Calculated properties

We ran rev-vdW-DF2 on the reaction Ti(HBr)(NH2)* → Ti(NH2)* + HBr* on N/Ti-terminated TiN(100) (remark: freeing the products takes more than this barrier; a reactant or product has no intact minimum) and found that its Ti–Br distance in the transition state, breaking bond is 3.61 Å, its TS imaginary mode frequency with a frozen slab (absolute value) is 34 cm⁻¹, its transition-state net Bader charge of the adsorbate is 0.15 e and its E_ZPE(TS) − E_ZPE(IS) is 0.05 eV.